SnSbSe3 in R3m by r2SCAN+rVV10 → permittivity at 633 nm (ε1) 20, permittivity at 633 nm (ε2) 21
Y8SiSe3S4 in R-3m by r2SCAN → permittivity at 633 nm (ε1) -1.3, permittivity at 633 nm (ε2) 3.6
MoMnB3 in Cmcm by r2SCAN → permittivity at 633 nm (ε1) -3.7, permittivity at 633 nm (ε2) 23
LaIr3Ge2 in P6/mmm by r2SCAN → permittivity at 633 nm (ε1) -2.0, permittivity at 633 nm (ε2) 18
Nb4MoRu3 in Pmmm by r2SCAN → permittivity at 633 nm (ε1) 12, permittivity at 633 nm (ε2) 41
CaPdAuGa2 in I-4m2 by r2SCAN → permittivity at 633 nm (ε1) -11, permittivity at 633 nm (ε2) 10
Ta4C3 in R3m by r2SCAN → permittivity at 633 nm (ε1) 0.82, permittivity at 633 nm (ε2) 26
Ca3Ni4Ge2 in C2/m by r2SCAN → permittivity at 633 nm (ε1) -1.8, permittivity at 633 nm (ε2) 12
Zr4Fe4Si7 in I4/mmm by r2SCAN → permittivity at 633 nm (ε1) 5.0, permittivity at 633 nm (ε2) 21
BaAg2Ga2 in I4/mmm by r2SCAN → permittivity at 633 nm (ε1) -8.7, permittivity at 633 nm (ε2) 15
V3Ru7 in Immm by r2SCAN → permittivity at 633 nm (ε1) -1.5, permittivity at 633 nm (ε2) 56
Y2ScAgN in P4/mmm by r2SCAN → permittivity at 633 nm (ε1) 6.3, permittivity at 633 nm (ε2) 8.9
Sc3Pd5 in Cmmm by r2SCAN → permittivity at 633 nm (ε1) 2.5, permittivity at 633 nm (ε2) 17
HfNi9Al2 in P4/mmm by r2SCAN → permittivity at 633 nm (ε1) -9.5, permittivity at 633 nm (ε2) 31
Pt2FeGa in P4/mmm by r2SCAN → permittivity at 633 nm (ε1) 4.4, permittivity at 633 nm (ε2) 27
ScHfRuCu in P4mm by r2SCAN → permittivity at 633 nm (ε1) 1.6, permittivity at 633 nm (ε2) 17